* ThCu2P2 [P-3m1]: DFT (r2SCAN) upper limit of the phonon spectrum 339 cm^-1, mean phonon frequency 183 cm^-1, Debye temperature from the first moment of the phonon density of states 350 K, widest phononic band gap 91 cm^-1, E_ZPE 34.0 meV per atom, c_V(298 K) 0.274 kJ/(kg K)
* CoGa(BO3)2 [R-3]: r²SCAN+U upper limit of the phonon spectrum 1391 cm^-1, highest LO phonon frequency at Γ 1391 cm^-1, mean phonon frequency 583 cm^-1, Debye temperature from the first moment of the phonon density of states 1118 K, widest phononic band gap 284 cm^-1, E_ZPE 108.3 meV per atom
* C1b MnAuSn: DFT (r2SCAN) upper limit of the phonon spectrum 183 cm^-1, mean phonon frequency 123 cm^-1, Debye temperature from the first moment of the phonon density of states 236 K, widest phononic band gap 0 cm^-1, E_ZPE 22.8 meV per atom, c_V(298 K) 0.195 kJ/(kg K)
* RbO2H2F [P-42_1m]: DFT (r2SCAN) upper limit of the phonon spectrum 3162 cm^-1, mean phonon frequency 760 cm^-1, Debye temperature from the first moment of the phonon density of states 1458 K, widest phononic band gap 1302 cm^-1, E_ZPE 141.4 meV per atom, c_V(298 K) 0.665 kJ/(kg K)
* Ba4ZrN4 [P-1]: DFT (r2SCAN) upper limit of the phonon spectrum 654 cm^-1, highest LO phonon frequency at Γ 652 cm^-1, mean phonon frequency 213 cm^-1, Debye temperature from the first moment of the phonon density of states 409 K, widest phononic band gap 66 cm^-1, E_ZPE 39.7 meV per atom
* Cd4Te3S [Pmm2]: r²SCAN+rVV10 upper limit of the phonon spectrum 275 cm^-1, highest LO phonon frequency at Γ 274 cm^-1, mean phonon frequency 117 cm^-1, Debye temperature from the first moment of the phonon density of states 225 K, widest phononic band gap 62 cm^-1, E_ZPE 21.8 meV per atom
* Ag2ZnSnTeS3 [Cm]: r²SCAN+rVV10 upper limit of the phonon spectrum 351 cm^-1, highest LO phonon frequency at Γ 351 cm^-1, mean phonon frequency 160 cm^-1, Debye temperature from the first moment of the phonon density of states 306 K, widest phononic band gap 15 cm^-1, E_ZPE 29.7 meV per atom
* K2NiF4-type Sr2CoO4: r²SCAN+U (remark: has imaginary modes; may be too low, without LO-TO splitting) upper limit of the phonon spectrum 597 cm^-1
* RbNa2AuO2 [Pnnm]: DFT (r2SCAN) upper limit of the phonon spectrum 624 cm^-1, highest LO phonon frequency at Γ 624 cm^-1, mean phonon frequency 212 cm^-1, Debye temperature from the first moment of the phonon density of states 406 K, widest phononic band gap 158 cm^-1, E_ZPE 39.4 meV per atom
* Ca3Ni3PdO8 [R-3m]: r²SCAN+U upper limit of the phonon spectrum 598 cm^-1, highest LO phonon frequency at Γ 593 cm^-1, mean phonon frequency 336 cm^-1, Debye temperature from the first moment of the phonon density of states 644 K, widest phononic band gap 0 cm^-1, E_ZPE 62.4 meV per atom
* Sr3Ta2MoO9 [P-3m1]: r²SCAN+U (remark: has imaginary modes; may be too low, without LO-TO splitting) upper limit of the phonon spectrum 833 cm^-1
* Lu2Ti2O7 [C2/m]: DFT (r2SCAN) upper limit of the phonon spectrum 945 cm^-1, highest LO phonon frequency at Γ 945 cm^-1, mean phonon frequency 362 cm^-1, Debye temperature from the first moment of the phonon density of states 694 K, widest phononic band gap 24 cm^-1, E_ZPE 67.3 meV per atom
* Ca5NbN4F2 [Amm2]: DFT (r2SCAN) (remark: has imaginary modes; may be too low, without LO-TO splitting) upper limit of the phonon spectrum 781 cm^-1
* Al5C3N [P6_3/mmc]: DFT (r2SCAN) upper limit of the phonon spectrum 893 cm^-1, highest LO phonon frequency at Γ 893 cm^-1, mean phonon frequency 481 cm^-1, Debye temperature from the first moment of the phonon density of states 922 K, widest phononic band gap 0 cm^-1, E_ZPE 89.4 meV per atom
* nevskite (bismuth monoselenide): r²SCAN+rVV10 (remark: may be too low, without LO-TO splitting) upper limit of the phonon spectrum 175 cm^-1
* ZrTeSe4 [P2/m]: r²SCAN+rVV10 upper limit of the phonon spectrum 246 cm^-1, highest LO phonon frequency at Γ 246 cm^-1, mean phonon frequency 130 cm^-1, Debye temperature from the first moment of the phonon density of states 249 K, widest phononic band gap 0 cm^-1, E_ZPE 24.2 meV per atom
* Bi2CoSnO6 [P2_1/c]: r²SCAN+U upper limit of the phonon spectrum 609 cm^-1, mean phonon frequency 279 cm^-1, Debye temperature from the first moment of the phonon density of states 536 K, widest phononic band gap 0 cm^-1, E_ZPE 52.0 meV per atom, c_V(298 K) 0.301 kJ/(kg K)
* NaAlTe2 [I4/mcm]: r²SCAN+rVV10 upper limit of the phonon spectrum 369 cm^-1, mean phonon frequency 140 cm^-1, Debye temperature from the first moment of the phonon density of states 268 K, widest phononic band gap 95 cm^-1, E_ZPE 26.0 meV per atom, c_V(298 K) 0.310 kJ/(kg K)
* Cu5F8 [C2/m]: DFT (r2SCAN) (remark: has imaginary modes; may be too low, without LO-TO splitting) upper limit of the phonon spectrum 456 cm^-1
* MgCdS2 [Pna2_1]: DFT (r2SCAN) upper limit of the phonon spectrum 397 cm^-1, highest LO phonon frequency at Γ 397 cm^-1, mean phonon frequency 211 cm^-1, Debye temperature from the first moment of the phonon density of states 404 K, widest phononic band gap 22 cm^-1, E_ZPE 39.2 meV per atom
* NiMnO2(OH) [Cmc2_1]: r²SCAN+U upper limit of the phonon spectrum 3039 cm^-1, highest LO phonon frequency at Γ 3039 cm^-1, mean phonon frequency 590 cm^-1, Debye temperature from the first moment of the phonon density of states 1132 K, widest phononic band gap 1715 cm^-1, E_ZPE 109.7 meV per atom
* ZrTi3N [Pm-3m]: DFT (r2SCAN) upper limit of the phonon spectrum 523 cm^-1, mean phonon frequency 254 cm^-1, Debye temperature from the first moment of the phonon density of states 487 K, widest phononic band gap 193 cm^-1, E_ZPE 47.2 meV per atom, c_V(298 K) 0.434 kJ/(kg K)
* Ba3TiTa2O9 [P-1]: r²SCAN+U (remark: has imaginary modes; may be too low, without LO-TO splitting) upper limit of the phonon spectrum 758 cm^-1
* Ti4CN3 [Pm-3m]: DFT (r2SCAN) upper limit of the phonon spectrum 692 cm^-1, mean phonon frequency 409 cm^-1, Debye temperature from the first moment of the phonon density of states 785 K, widest phononic band gap 119 cm^-1, E_ZPE 76.1 meV per atom, c_V(298 K) 0.585 kJ/(kg K)